Compound, Symmetry, Method, Result
Hf4FeCo2, R-3m, DFT (r2SCAN), density of electronic states at ε_F 0.57 per eV per atom
Sm2CoMnO6, P21/c, r2SCAN+U, effective mass of electrons at an angle of 2° to the normal of the ab plane 1.6 m_0; electron effective mass along the b axis 1.8 m_0; electron effective mass at 2° from the a axis 3.1 m_0
C6H5ClN4, P21/c, r2SCAN+rVV10, NN C–H separation 1.08 Å; NN C–N separation 1.33 Å; NN C–Cl separation 1.69 Å
EuHgSnS4, Ama2, r2SCAN+rVV10, bulk modulus 42 GPa
Ni(SCN)2, C2/m, r2SCAN+rVV10 shifted to the HSE06 gap, long-wavelength refractive index 2.15; electronic part of the relative permittivity (ε_el) 4.63; real refractive index (589 nm) 2.26; static electronic birefringence 0.632; birefringence at a wavelength of 589 nm 0.709; Abbe number 13
Fr2TlSbI6, Fm-3m, hybrid DFT (HSE06), computed minimum vertical gap between the valence and conduction bands 0.98 eV; computed band gap including spin-orbit coupling 0.29 eV; computed lowest direct energy gap with spin–orbit effects 0.29 eV
Fr2NaPbF6, Fm-3m, DFT (r2SCAN), volume 19.6 Å³ per atom
Ba8Ag2As, Cm, DFT (r2SCAN), "plasma frequency ω_p 0.95 eV; r.m.s. Fermi speed 1.59 ×10⁵ m/s; resistivity–mean free path product (ρλ) 94.0 ×10⁻¹⁶ Ω m²; ħω_p,min 0.88 eV; ħω_p (max) 0.99 eV; product of bulk resistivity and mean free path (ρ_0λ) along the optimal axis 85.0 ×10⁻¹⁶ Ω m²"
Sr3Al2P4, C2/c, DFT (r2SCAN), Al 3p electron count per atom (filled states) 1.9; P 3p electron count per atom (filled states) 4.5; centre of gravity of the occupied P 3p states with respect to the top of the valence band -1.89 eV
La2MgCoSn, P4/mmm, DFT (r2SCAN), mean net atomic charge of La from Bader analysis 1.14 e; mean net atomic charge of Mg from Bader analysis 1.38 e; mean net atomic charge of Co from Bader analysis -1.96 e; mean net atomic charge of Sn from Bader analysis -1.70 e
ZnAl5, P4/mmm, DFT (r2SCAN), average Bader volume per Zn atom 16.9 Å^3; average Bader volume per Al atom 15.5 Å^3
Er2Ni2Sn, P4/mbm, DFT (r2SCAN), 11 component of the elastic stiffness tensor in Voigt notation 151 GPa; 12 component of the elastic stiffness tensor in Voigt notation 67.2 GPa; 13 component of the elastic stiffness tensor in Voigt notation 81.2 GPa; 33 component of the elastic stiffness tensor in Voigt notation 123 GPa; 44 component of the elastic stiffness tensor in Voigt notation 49.4 GPa; 66 component of the elastic stiffness tensor in Voigt notation 43.4 GPa